Computed values

Task: estimate the rev-vdW-DF2 result for MoW2ZrS6Te2 (Imm2).
Answer: computed band gap 0.00 eV